We ran RPBE on interstitial O at the asymmetric 40.5° grain boundary (5 -14 3)/(-5 -13 6) (Σ23) in bcc Mo (site ranked 73 of 86 from the most stable by a learned potential, 0.66 solute atoms per nm²) (remark: not checked against measurements; it moved off that site as it relaxed) and found that its segregation energy from its most stable site in bulk Mo (negative if bound) is -1.14 eV.